DFT results

revPBE+D3(BJ) predicts that trigonal AlGaCu2O4 [P-3m1, No. 164] (+1% [0001] uniaxial strain) has a calculated smallest direct gap of 2.180 eV.

HSE06 predicts that cubic perovskite BaGeO3 [Pm-3m] (at 4 GPa) has a calculated smallest direct gap of 0.787 eV.